Compound & Space group & Theory & Remark & Net moment [μB per atom] \\
\hline
V$_{2}$NbS & Cmcm, no. 63 & DFT-r2SCAN & - & 0.00 \\
CrAuF$_{3}$ & Pmmn, no. 59 & r²SCAN+U & - & 0.00 \\
La2MnRh4B4 & Fmmm & DFT-r2SCAN & - & 0.00 \\
K$_{7}$P$_{3}$ & P2$_{1}$/m, no. 11 & r²SCAN+rVV10 & - & 0.00 \\
VBi$_{2}$Te$_{5}$ & C2/m, no. 12 & r²SCAN+rVV10 & - & 0.00 \\
W$_{2}$TiO$_{7}$ & P2$_{1}$, no. 4 & r²SCAN+U+rVV10 & - & 0.00 \\
MnCo$_{2}$MgO$_{4}$ & Pm, no. 6 & r²SCAN+U & - & 0.12 \\
NaLaV2O5F & Pmma & DFT-r2SCAN & - & 0.00 \\
RbOsO4 & I41/a & DFT-r2SCAN & - & 0.00 \\
CaNb2O4 & Pbcm & DFT-r2SCAN & - & 0.00 \\
MoMgF$_{8}$ & P$\bar{3}$, no. 147 & r²SCAN+rVV10 & - & 0.00 \\
Co$_{2}$Li$_{2}$Na$_{2}$K$_{2}$O$_{5}$ & P4$_{2}$/mnm, no. 136 & r²SCAN+U & - & 0.00 \\
MgVO3 & Cmcm & r²SCAN+U & the magnetic order is undecided & 0.00 \\
Fe$_{2}$LiGe & Pmmn, no. 59 & DFT-r2SCAN & - & 0.00 \\
elemental selenium & R$\bar{3}$, no. 148 & r²SCAN+rVV10 & - & 0.00 \\
RhTi$_{10}$Sb$_{5}$ & I422, no. 97 & DFT-r2SCAN & - & 0.00 \\
Ga$_{4}$Si & I$\bar{4}$, no. 82 & DFT-r2SCAN & - & 0.00 \\
ZnBeP$_{2}$ & Pca2$_{1}$, no. 29 & DFT-r2SCAN & - & 0.00 \\
MgRu2O6 & P42/mnm & DFT-r2SCAN & - & 0.00 \\
Fe$_{2}$NiLi$_{2}$O$_{5}$ & C2/c, no. 15 & r²SCAN+U & - & 0.00 \\
Ag$_{2}$AlO$_{4}$B & Pna2$_{1}$, no. 33 & DFT-r2SCAN & - & 0.00 \\
SnZnV$_{6}$ & P4/mmm, no. 123 & DFT-r2SCAN & - & 0.00 \\
La2FeRhTe6 & P21/m & r²SCAN+rVV10 & the magnetic order is undecided & 0.00 \\
PdNiO$_{3}$ & R$\bar{3}$, no. 148 & r²SCAN+U & - & 0.00 \\
ScAg$_{2}$YO$_{4}$ & P$\bar{3}$1m, no. 162 & DFT-r2SCAN & - & 0.00 \\
CuNi$_{4}$Li$_{12}$NaN$_{6}$ & P$\bar{3}$m1, no. 164 & DFT-r2SCAN & - & 0.00 \\
Fe3GaSn2 & P6/mmm & DFT-r2SCAN & - & 0.00 \\
ScTi4N5 & R-3m & DFT-r2SCAN & - & 0.00 \\
VCrF$_{7}$ & Imma, no. 74 & r²SCAN+U+rVV10 & - & 0.22 \\
Y$_{5}$C$_{3}$As & Cmcm, no. 63 & DFT-r2SCAN & - & 0.00 \\
In$_{2}$NiSb$_{3}$ & P6$_{3}$/mmc, no. 194 & r²SCAN+rVV10 & - & 0.00 \\
KGe2N3 & Cmc21 & DFT-r2SCAN & - & 0.00 \\